6-layer stack of BN in Ab Ca Ab Ca Ab Bc stacking, bottom-up stacking notation, uppercase anions by rev-vdW-DF2 with spin-orbit coupling (remark: not checked against measurements) → mean electrostatic potential at layer 2's atoms minus layer 1's (from the bottom) -102.8 mV, mean electrostatic potential at layer 3's atoms minus layer 2's (from the bottom) 132.1 mV, mean electrostatic potential at layer 4's atoms minus layer 3's (from the bottom) -130.8 mV, mean electrostatic potential at layer 5's atoms minus layer 4's (from the bottom) 134.7 mV, mean electrostatic potential at layer 6's atoms minus layer 5's (from the bottom) 108.0 mV
a 4-layer stack of GaS in AbbA BccB CaaC AccA stacking, sites lettered from the bottom, anions in capitals by r²SCAN+rVV10 (remark: not checked against measurements) → mean electrostatic potential at layer 2's atoms minus layer 1's (from the bottom) -4.4 mV, electron transfer upward from layer 1 to layer 2 0.48 ×10¹² cm⁻², mean electrostatic potential at layer 3's atoms minus layer 2's (from the bottom) -10.0 mV, electron transfer upward from layer 2 to layer 3 0.51 ×10¹² cm⁻², mean electrostatic potential at layer 4's atoms minus layer 3's (from the bottom) -5.9 mV, electron transfer upward from layer 3 to layer 4 0.02 ×10¹² cm⁻²
stack of α-In2Se3 (fourfold side up), α-In2Se3 (fourfold side down) and α-In2Se3 (fourfold side down) (bottom to top) in AcBbA CaAbC BcCaB stacking, bottom-up stacking notation, uppercase anions by rev-vdW-DF2 with spin-orbit coupling (remark: not checked against measurements; rough, as the gap is nearly or fully closed) → mean electrostatic potential at layer 2's atoms minus layer 1's (from the bottom) 174.6 mV, mean electrostatic potential at layer 3's atoms minus layer 2's (from the bottom) -759.9 mV
6-layer WS<sub>2</sub> film with layer sequence AbA CaC AbA BcB AbA BcB, bottom-up stacking notation, uppercase anions by rev-vdW-DF2 with spin-orbit coupling (remark: not checked against measurements) → mean electrostatic potential at layer 2's atoms minus layer 1's (from the bottom) 67.9 mV, mean electrostatic potential at layer 3's atoms minus layer 2's (from the bottom) -60.1 mV, mean electrostatic potential at layer 4's atoms minus layer 3's (from the bottom) -59.7 mV, mean electrostatic potential at layer 5's atoms minus layer 4's (from the bottom) 59.0 mV, mean electrostatic potential at layer 6's atoms minus layer 5's (from the bottom) -67.9 mV
5-layer MoSe<sub>2</sub> with AbA BcB CaC AbA CaC stacking, bottom-up stacking notation, uppercase anions by HSE06 on r²SCAN+rVV10 geometries (remark: not checked against measurements) → mean electrostatic potential at layer 2's atoms minus layer 1's (from the bottom) -38.5 mV, mean electrostatic potential at layer 3's atoms minus layer 2's (from the bottom) -47.8 mV, mean electrostatic potential at layer 4's atoms minus layer 3's (from the bottom) -46.5 mV, mean electrostatic potential at layer 5's atoms minus layer 4's (from the bottom) 36.9 mV
5-layer stack of InSe in AbbA BccB CaaC BccB CaaC stacking, bottom-up stacking notation, uppercase anions by DFT (LDA) (remark: not checked against measurements) → mean electrostatic potential at layer 2's atoms minus layer 1's (from the bottom) 6.8 mV, mean electrostatic potential at layer 3's atoms minus layer 2's (from the bottom) -11.5 mV, mean electrostatic potential at layer 4's atoms minus layer 3's (from the bottom) 17.9 mV, mean electrostatic potential at layer 5's atoms minus layer 4's (from the bottom) -37.1 mV